Crystal; Symmetry; Case; Functional; Remark; Result
gas-phase ion-pair formation e⁻ + SiBr(OMe)2 → SiBr(OMe)⁻ + OCH3⁺ (rearranged) + e⁻; -; -; ωB97M-V//ωB97X-D3(BJ); not checked against measurements; thermodynamic threshold (T = 0 K) 9.36 eV
a-SiO2 with a surface OH coverage of 4.1 per nm²; -; "MoO2Cl2 adsorbed on a full inhibitor layer of pyridine (bound by pyridine → pyridine*; 2.1 per nm²), less one molecule per cell,, 1.45 nm² periodic slab, gas held at 10 Pa"; transition-state theory on ωB97M-V//r2SCAN+rVV10; "not checked against measurements; one patch of a glass that a learned potential made; the slab has a lower form; with estimated vibrations"; log10 of the equilibrium fractional coverage of the molecular (non-dissociated) precursor state at 400 °C, ignoring its reactions -6.0
HF2⁻ attack on a Si(OH)F2-OSi(OH)3 cluster representing SiO2 with Si–O bond rupture in aqueous medium; -; 3 additional explicit water molecules, 1 M etchant, associative mechanism; LC-ωPBE-D3(BJ)/SMD//B3LYP-D4; "this method missed its lab check; the change with temperature is unreliable"; decadic logarithm of the Eyring–Polanyi rate per bond in s⁻¹ at 80 °C with etchant at 1 mol dm⁻³ 5.6
reduced-density amorphous InGaZnO4 (ρ = 4.75 g cm⁻³); -; "Zn atom (neighbours O at 1.91, 1.94 and 2.21 Å; H at 1.55 Å; nearest metal Zn at 2.77 Å; 1.55 Å from the defect) at an O vacancy holding one H (charge -1; as H on metal; the missing O was bonded to 2 In and 1 Zn; nearest metals In at 2.1 Å, In at 2.1 Å, Zn at 2.2 Å, Zn at 2.7 Å and Zn at 3.6 Å)"; r2SCAN; "such values missed their lab check; a learned potential made the glass; metals trap two of the electrons, and in HSE06 such forms are almost never as stable as charge +1"; "⁶⁷Zn quadrupolar coupling constant C_Q 36.5 MHz; η (EFG) 0.79"
V_O + S near the interface of a-SiO2 on a-InGaZnO4; -; distance from interface 1 into the amorphous InGaZnO4: 1.3 Å; HSE06; one site in one model; "net magnetic moment (spin only) in charge state +3 1 μ_B; minimum bond length at the S atom (S–O bond), charge state +3 1.558 Å; Q(S) from IAO analysis, charge state +3 0.54 e; largest local magnetic moment by Hirshfeld analysis, on S, charge state +3 0.65 μ_B"
formation of the CO⁺/Pt(CO)⁻ ion pair in electron collisions with free Pt(CO)2 molecules; -; -; CCSD(T)//ωB97X-D3(BJ); not checked against measurements; thermodynamic threshold (T = 0 K) 14.79 eV
orthorhombic Hf0.5Zr0.5O2(100) slab supported on non-crystalline SiO2; -; "Zr atom (bonded to 7 O at 2.03 to 2.26 Å; 5.4 Å from the defect's centre; 6.3 Å into the orthorhombic Hf0.5Zr0.5O2 from the interface) at interstitial H (charge +1; 2.2 Å into the orthorhombic Hf0.5Zr0.5O2 from the interface) in a stack"; HSE06; "one small model of the interface; the alloy is an ordered stand-in"; q_Zr (IAO, ground state) 1.62 e
gaseous V(O)H3; -; -; PBE0-D3(BJ); -; "V-O bond distance, center to ligand 1.534 Å; V-H bond distance, center to ligand 1.628 Å; IAO net atomic charge on the central vanadium atom 1.14 e; q_Bader(V), central atom 1.85 e"
cubic tungsten; #223; F interstitial defect (F_{i}), at 1 bar F2, assuming no compound formation; PBEsol on rescaled r2SCAN geometries; not checked against measurements; "log10 of the equilibrium concentration of dissolved F in atoms per host atom at 100 °C -32.5; log10 of the equilibrium concentration of dissolved F in atoms per host atom at 400 °C -20.0; log10 of the equilibrium concentration of dissolved F in atoms per host atom at 800 °C -14.1"
HfF4(100) slab; -; reaction Hf(HCOO)* + 3 F* → Hf vacancy + HfF3(HCOO)(g) at a top Hf atom (originally bonded to 6 F), A = 1.52 nm² per surface cell; RPBE//r2SCAN+rVV10; not checked against measurements; desorption energy of the volatile etch product 0.86 eV
β-silicon nitride; #176; C interstitial defect (C_{i}), charge state +4; r2SCAN; such values missed their lab check; "initial-state N 1s core-level binding energy shift relative to the pristine crystal, averaged over 2 atoms at 3.0 Å from the defect center (lower value of 2 inequivalent site types at that distance) 2.08 eV; initial-state N 1s core-level binding energy shift relative to the pristine crystal, averaged over 2 atoms at 3.0 Å from the defect center (higher value of 2 inequivalent site types at that distance) 2.26 eV"
O2 on N's site in free-standing monolayer h-BN; -; -; HSE06; -; "favoured charge state q for E_F in the middle of the gap -1 e; maximum stable defect charge q_max 1 e; most negative thermodynamically stable charge -1 e"
the reaction Ta(NH)Cl5* → Ta(NH)Cl4* + Cl* on N-terminated ε-TaN(10-11); -; -; rev-vdW-DF2; this method missed its lab check; transition-state energy relative to the adsorbed reactant 0.03 eV
Au adatom on freestanding perfect graphene, biaxially stretched by 6%; -; at its landing site; r2SCAN+rVV10; this method missed its lab check; out-of-plane distance from the centre plane of the sheet 2.29 Å
TiN(001)/a-HfO2/TiN(001) stack with 5.2 extra O atoms per nm²; -; "N atom (bonded to 5 Ti at 2.08 to 2.13 Å; 3.2 Å from the defect's centre; in the electrode's outer plane) at Cl on O's site (2.3 Å into the amorphous HfO2 from the electrode's outer plane) in a stack"; r2SCAN ΔSCF; "atoms' shifts narrowly missed their lab check; one small model of the interface; the stack has a lower, rebuilt form"; "XPS binding energy of N 1s with respect to the Fermi level, calibrated to a single experimental line 396.63 eV; N 1s XPS peak shift on the binding-energy scale, measured from the mean position inside the defect-free electrode -0.66 eV"
cyclic surface species [CH2CH2CH2CHCHCH] on the Si termination of Mo5Si3(110); -; -; r2SCAN+rVV10//rev-vdW-DF2; the same calculation in rev-vdW-DF2 missed its lab check; E_form using CH4 gas and H2 gas as references 5.15 eV
[MoF5(OH)]²⁻ in aqueous solution; -; octahedral coordination, spin triplet; B3LYP-D4/C-PCM with no outer waters; -; highest ν_harm 3744 cm^-1
monoclinic gallium oxide; -; vacancy on the O sublattice, 3-fold O site (2 tetrahedral Ga neighbors), q = +2, without phonon–carrier scattering, n_def = 1e20 cm⁻³, isotropic average; PBEsol (partly with r2SCAN force constants) + T-matrix and Boltzmann transport; "the same calculation in r2SCAN missed its lab check on dopants that give free carriers; the defect's scattering is probably a little low; a lower structure may have been missed; this charge state may not be the stable one"; "phonon heat conductivity at a temperature of 200 K 18.3 W/m·K; phonon heat conductivity at a temperature of 400 K 9.68 W/m·K; phonon heat conductivity at a temperature of 600 K 6.73 W/m·K"
substitutional Au on the Te site in freestanding 2H-MoTe2 monolayer; -; -; r2SCAN+rVV10; such values missed their lab check; "ε(+/0) − E_v 0.29 eV; donor ionization energy (+/0) 0.88 eV; defect level ε(+1/0) with respect to the vacuum level -4.78 eV; acceptor ionization energy (0/-) 0.92 eV; E_c − ε(0/-) 0.25 eV; defect level ε(0/-1) with respect to the vacuum level -4.16 eV"
Hf substituting for one Si atom in the outermost atomic layer of Si-terminated PtSi(011); -; b < a < c setting; BEEF-vdW on rescaled rev-vdW-DF2 geometries; the same calculation in rev-vdW-DF2 missed its lab check on pure metals; "ΔE_sub (Hf from Hf(s), Si to Si(s)) 0.39 eV; impurity segregation energy, E(this site) − E(same site type 5.1 Å deep) 0.17 eV"
OH-terminated m-ZrO2(-111) (4.5 bridging OH nm⁻²); -; "surface Zr atom (bonded to 8 O; 1.9 Å below the adsorbate-free surface's top heavy atom) beside reacted SiH2Cl2 (split into SiH2 (on O) and 2 × Cl (on Zr)), 0.75 nm⁻² coverage"; HSE06 ΔSCF on r2SCAN+rVV10 geometries; "its lab check passed, but had no case like this; its calibration, in a metal, may not carry over; other products may be lower; less sure for a transition metal in a compound"; Zr 3d5/2 core-level binding energy (CLBE, from the surface's pre-adsorption vacuum level, aligned to one measured peak) 186.20 eV
BNB(ads) → BN(ads) + B(ads) on the Ru(10-15) surface; -; -; rev-vdW-DF2; not checked against measurements; ΔE_rxn (species adsorbed separately) -0.20 eV
gas-phase dissociative electron attachment e⁻ + BCl2(NMe2) → BCl(NMe2)⁻ + Cl; -; -; r2SCAN-D4//ωB97X-D3(BJ); not checked against measurements; thermodynamic threshold (T = 0 K) 4.65 eV
fourth transition state in the aqueous cleavage of the Ge-O bond of Ge(OH)3-OGe(OH)3 (a cluster model of GeO2) by water; -; "3 further explicit waters, in pure water, associative path; at this point: Ge-O breaks"; B3LYP-D4/C-PCM; -; "Ge–O(leaving group) distance 2.386 Å; imaginary frequency magnitude 78 cm^-1"